First-principles data

A free-standing 1.24 nm thick (100) film of Nb3Al in Pm-3n (9 atomic layers, both faces Al/Nb-terminated) was studied in DFT (r2SCAN) (remark: magnetic here, unlike the bulk, perhaps spuriously; functionals differ widely on its moments), where its largest atomic moment, m_max equals 0.22 μ_B, its minimum local magnetic moment (negative if antiparallel to the largest) equals -0.15 μ_B and its signed sum of atomic magnetic moments in the 19-atom cell equals 0.16 μ_B.
An unsupported nanowire of diameter 1.26 nm with its axis along [111], made of AlSc in Pm-3m, cubic (38 atoms per unit cell, composition Al₁₉Sc₁₉) was studied in PBEsol on rescaled r2SCAN geometries (remark: partly reconstructed from the ideal cut; functionals differ widely on its moments), where its largest atomic moment, m_max equals 0.00 μ_B.
Cleavage through a sheet of Cr on Ti sites in the (100) plane of TiN in Fm-3m (2.79 Cr per nm² or 1 per 4 primitive cells of the plane, neutral cell, cut between atomic planes 2.12 Å apart, with Ti and N outermost on both sides) was studied in DFT (r2SCAN), where its max. atomic magnetic moment (rigid opening displacement δ = 2.2 Å) equals 2.80 μ_B and its maximum atomic moment m_max in the large-separation limit of rigid cleavage equals 2.84 μ_B.
Within DFT (r2SCAN), cleavage fracture on (10-11) planes in titanium in P6₃/mmc, hexagonal (cleaved between atomic layers spaced 1.86 Å apart) (remark: in r2SCAN the structure is unstable, or nearly so, even before it's strained; r2SCAN probably overstates the clean faces' magnetism) is found to have a max. atomic magnetic moment (rigid opening displacement δ = 2.6 Å) of 0.80 μ_B, a max. atomic magnetic moment (rigid opening displacement δ = 3.6 Å) of 0.86 μ_B and a maximum atomic moment m_max in the large-separation limit of rigid cleavage of 0.92 μ_B.
Within r2SCAN on rescaled PBEsol geometries, a free-standing (0001) slab, 1.19 nm thick, of cobalt in P6₃/mmc, hexagonal (6-atomic-layer slab, ordered O adsorption on the top side at a coverage of 9.6 × 10¹⁴ atoms/cm²) is found to have a largest atomic moment, m_max of 1.95 μ_B, a minimum local magnetic moment (negative if antiparallel to the largest) of 0.09 μ_B and a signed sum of atomic magnetic moments in the 13-atom cell of 21.76 μ_B.